Simulation summary

When GaBNP in Pmc21 is calculated with r2SCAN, the longest B bond length in the first coordination shell is 1.674 angstrom.
We ran r2SCAN on Cu<sub>2</sub>GeS<sub>2</sub>Te in #44 (+2% strain applied along the [010] axis) and found that its strain energy is 2.598 meV/atom and its tension-positive uniaxial stress is 1.989 GPa.
When VNb<sub>3</sub>Ta<sub>2</sub>C<sub>6</sub> in #156 is calculated with LDA, the density of states within about 0.4 eV of the Fermi energy is 0.384 states/eV per atom.
We ran r²SCAN+SOC on Ba2PtZn in Amm2 and found that its cell volume per atom is 32.8 Å³ per atom.
When V<sub>2</sub>HfBaO<sub>8</sub> in #164 is calculated with HISS+SOC, the calculated electronic band gap is 5.57 eV.
We ran MACE-MPA-0 (machine-learned potential) on Ba2CdCu in R3m and found that its C44 is 3.37 GPa, its ν<sub>VRH</sub> is 0.277, its longitudinal sound velocity v<sub>l</sub> (polycrystalline) is 1.927 km/s, its S-wave velocity of the polycrystalline material is 1.071 km/s and its θ<sub>D</sub> from the mean sound velocity is 101.8 K.
When SnZr<sub>3</sub>O in #221 is calculated with HISS, the cell volume per atom is 17.9 Å³ per atom.
We ran r2SCAN on Ba<sub>2</sub>GeSe<sub>4</sub> in #40 (under biaxial strain of -2.4% in the (001) plane, other dimensions fixed) and found that its frequency of the lowest Γ-point optical mode (negative values denote imaginary frequencies) is 32.93 cm-1, its one-third of the trace of the high-frequency dielectric tensor is 5.476 and its orientationally averaged refractive index in the long-wavelength limit is 2.340.
When Bi<sub>2</sub>Ca<sub>2</sub>SrBaO in #107 is calculated with MACE-MPA-0 (machine-learned potential), the cell volume per atom is 30.6 Å³ per atom.
We ran PET-MAD-S 1.6 (machine-learned potential) on V<sub>2</sub>O in #164 and found that its frequency of the lowest Γ-point optical mode (negative values denote imaginary frequencies) is -97.08 cm-1.
When Y2Rh3Al in R-3m is calculated with PBEsol, the B<sub>0</sub> is 142 GPa.
We ran PBEsol on PbSe<sub>2</sub> in #140 (+1.5% strain applied along the [100] axis) and found that its cell volume per atom is 26.2 Å³ per atom.